Calculated properties

VO [P63mc] by HSE → energy of formation -1.6 eV/atom; vs experiment: VO (face-centred cubic, Fm-3m): formation enthalpy = -431.8 kJ/mol (298 K)